[DFT-r2SCAN] MgPdCuSn [F-43m]: volume = 16 Å³ per atom
[DFT-r2SCAN] PdCuAu14 [P4/mmm]: volume = 17 Å³ per atom
[r²SCAN+U] monoclinic Ag₂CuAlO₄ [P2/m]: mean Bader basin volume (Ag) = 16.9 Å³, mean Bader basin volume (Cu) = 7.8 Å³, mean Bader basin volume (Al) = 3.2 Å³, mean Bader basin volume (O) = 11.5 Å³
[DFT-r2SCAN] orthorhombic TiTaMo₄ [Cmmm]: shear modulus = 106 GPa, Young's modulus = 275 GPa, Poisson ratio = 0.30, density = 10.6 g/cm³, hydrostatic bulk modulus = 229 GPa, universal anisotropy index = 0.23
[DFT-r2SCAN] Hf2PtAl3 [P63/mmc]: elastic constant (C11) = 275 GPa, elastic constant (C12) = 84.7 GPa, elastic constant (C13) = 91.5 GPa, elastic constant (C33) = 301 GPa, elastic constant (C44) = 105 GPa
[DFT-r2SCAN] Pt3Au [Pm-3m]: electrons per atom (filled shells, Pt 5d) = 9.0, band centre from the Fermi level (filled shells, Pt 5d) = -3.03 eV, electrons per atom (filled shells, Au 5d) = 9.6, band centre from the Fermi level (filled shells, Au 5d) = -4.36 eV
[DFT-r2SCAN] Sr5In2Al3Sn [P-6m2]: interband ε2 (3 eV) = 12, interband ε2 (5 eV) = 4.8
[DFT-r2SCAN] rhombohedral Sr₇Sn(BO₃)₆ [R3̄]: elastic constant (C11) = 108 GPa, elastic constant (C12) = 31.3 GPa, elastic constant (C13) = 51.4 GPa, elastic constant (C33) = 154 GPa, elastic constant (C44) = 43.4 GPa, elastic constant (C14) = -2.6 GPa